DFT results

La₂Ni₃RuSi₄ (P-4m2), copper substituting for nickel (Cu_{Ni}) (4-fold site), 16.7% Cu substitution by DFT (PBEsol) → near-Fermi-level density of states (DOS, window half-width ≈ 0.4 eV) 0.534 states/eV per atom
GeMn₂Ni₅ (Pbam) by r2SCAN+rVV10 → near-Fermi-level density of states (DOS, window half-width ≈ 0.4 eV) 0.414 states/eV per atom, spin polarisation in the vicinity of the Fermi level -9.74 %, largest local magnetic moment (spin contribution) 3.720 μB